Task: estimate the HSE06 ΔSCF on r2SCAN geometries result for a $\mathrm{Mg_{Ga}}$ center in GaAs (gallium arsenide) (charge -1, atom: As with 3 Ga at 2.42 Å and 1 Mg at 2.54 Å, 2.5 Å from the defect) (remark: such values missed their lab check; one k-point can split like atoms by about 0.3 eV).
Answer: ΔBE(As 3d) vs. defect-free bulk -0.67 eV

Q: What does r2SCAN ΔSCF on HSE06 geometries give for an As atom (bonded to 1 Al at 2.45 Å, 2 Ga at 2.57 Å and 1 In at 2.67 Å; 0.7 Å into the In0.5Ga0.5As from the interface) in a stack of Al2O3 on In0.5Ga0.5As(110) (remark: atoms' shifts narrowly missed their lab check; one small model of the interface; the alloy is an ordered stand-in)?
A: The E$_B$ − ⟨E$_B$⟩ for As 3d (average taken inside the In$_{0.5}$Ga$_{0.5}$As) is 0.25 eV.